Simulation summary

Crystal	Symmetry	Theory	Remark	Calculated largest energy gap near the Fermi level [eV]
Zn3HgSe2Te2	No. 160	HSE12s	doubtful	0.565